Q: What does r²SCAN give for hexagonal LaMn2Ir3 (space group P6/mmm, no. 191)?
A: The bulk modulus is 169 GPa.

Q: What does r²SCAN give for orthorhombic La3Cu2Sn7 (space group Cmmm, no. 65)?
A: The mean Bader basin volume (La) is 24.3 Å³, the mean Bader basin volume (Cu) is 16.6 Å³ and the mean Bader basin volume (Sn) is 28.7 Å³.

Q: What does r²SCAN give for NaCrSe2 (space group R-3m)?
A: The bulk modulus is 53 GPa.

Task: estimate the r²SCAN result for tetragonal UOs4B4 (space group I4_1/acd, no. 142).
Answer: mean Bader charge (U) 1.75 e, mean Bader charge (Os) -0.26 e and mean Bader charge (B) -0.17 e

Q: What does r²SCAN give for orthorhombic HfZr2 (space group Pnma, no. 62)?
A: The colour CIELAB (L*) is 83, the colour CIELAB (a*) is -2, the colour CIELAB (b*) is 1 and the colour CIELAB (C*) is 2.

Q: What does r²SCAN give for orthorhombic Ho2Ru3Ge5 (space group Ibam, no. 72)?
A: The plasma frequency is 1.47 eV, the rms Fermi velocity is 3.43 ×10⁵ m/s, the resistivity times mean free path is 84.6 ×10⁻¹⁶ Ω m², the lowest plasma frequency is 0.79 eV, the highest plasma frequency is 1.95 eV and the resistivity times mean free path along best axis is 52.1 ×10⁻¹⁶ Ω m².

Task: estimate the r²SCAN result for monoclinic Ca8MgAu2 (space group C2/m, no. 12).
Answer: permittivity at 633 nm (ε1) -9.2 and permittivity at 633 nm (ε2) 7.2

Q: What does r²SCAN+rVV10 give for monoclinic C3N3Cl3 (space group C2/c, no. 15)?
A: The electrons per atom (filled shells, C 2p) is 1.9, the band centre from the valence band top (filled shells, C 2p) is -5.45 eV, the electrons per atom (filled shells, N 2p) is 3.7, the band centre from the valence band top (filled shells, N 2p) is -3.32 eV, the electrons per atom (filled shells, Cl 3p) is 5.0 and the band centre from the valence band top (filled shells, Cl 3p) is -2.02 eV.